formula	case	theory	remark	ΔE$_{b}$(C 1s) vs. C bound to 3 H and one Si in gaseous (CH3)2Si[N(CH3)2]2 [eV]
α-cristobalite SiO$_{2}$(101) with 4.9 Q³ silanols/nm²	C atom (in C4H12NO3Si; bonded to 3 H and Si) of the adsorbed product of the step O-SiMe2(NMe2)* + O3 → O-SiMe(NMe2)(CH2-OOOH)* (earlier: SiMe2(NMe2)2 binds at O-H and loses NMe2 as HNMe2), coverage 0.61 per nm²	HSE06 ΔSCF on r²SCAN+rVV10 geometries	not checked against measurements; the product may have lower forms	0.57